Simulation summary

DFT-PBEsol gives cubic Ge₂Ir [#225] a bulk elastic modulus of 157 GPa.
DFT-PBEsol predicts that the (110) surface plane of tetragonal InLa₃Mg₂ [#123] (thickness t = 8.3 Å) has a surface energy of 0.85 J m⁻².
PET-OMat-S (machine-learned potential) predicts that a neutral In-on-Au antisite in Au2Cu3InSn6 [R-3] (24-atom cell, from the pure elements) has a ΔEf of 0.64 eV.
DFT-PBEsol gives the (001) surface plane of triclinic lithium cadmium borate [#2] (thickness t = 11.0 Å) an E_vac − E_CBM of 3.32 eV.
DFT-PBEsol gives the (110) surface of Y3Ag2In [P4/mmm] (10.2 Å film) a DOS near EF (about ±0.2 eV) of 0.955 states/eV per atom.
rMS-RPBEl gives the (100) surface plane of tetragonal Mo₅Nb₂Ta [#139] (thickness t = 9.0 Å) an electron work function of 4.31 eV.
DFT-r2SCAN predicts that a Nb_U center in orthorhombic B₄ReU [#65] (1 out of 4) has a substitution energy E_sub of 1.45 eV.
DFT-r2SCAN predicts that a Pt_Rh center in rhombohedral KRhTe₂ [#160] (1 out of 7) has a substitution energy E_sub of 0.70 eV.
DFT-HSE06 predicts that a thin film exposing the (11-20) face of B₄ScV (approximately 8 Å thick) has an electron work function of 4.60 eV.
vdW-DF-cx predicts that orthorhombic strontium zincate [#33] (remark: doubtful) has a mh* (harmonic average over directions) of 4.828 m0.
DFT-r2SCAN predicts that MgZn3SSe3 [Cm] has an a of 14.79 Å, a unit cell dimension b of 4.010 Å and a c of 6.941 Å.
DFT-HSE06 predicts that monoclinic BaO₁₆Pb₇Si₄ [#6] (remark: doubtful: it includes the strain energy of another functional's geometry) has a ΔE_mix vs. Pnma Ba₂SiO₄ and Pnma Pb₂SiO₄ of -5.429 meV atom⁻¹.
optB86b-vdW predicts that Y substituting for Sr (16-fold site) in Sr3Ag11 [C2/m] (1 in 6) has a DOS near EF (about ±0.4 eV) of 0.371 states/eV per atom.
DFT-r2SCAN gives Bi substituting for Sb in Zr5FeSb3 [P63/mcm] (1 in 12) a DOS near EF (about ±0.4 eV) of 0.603 states/eV per atom, a spin polarisation in the vicinity of the Fermi level of 5.29 % and a maximum site-projected spin moment of 2.446 Bohr magnetons.
v2-sregTM gives tetragonal Mg₂Rh [#139] a DOS near EF (about ±0.2 eV) of 0.325 states/eV per atom and a mean carrier speed at the Fermi energy of 7.328 10⁵ m/s.
DFT-PBEsol gives the (001) surface plane of monoclinic potassium manganese trichloride [#11] (thickness t = 8.0 Å) (remark: not the ground state) a VBM depth below vacuum of 5.22 eV.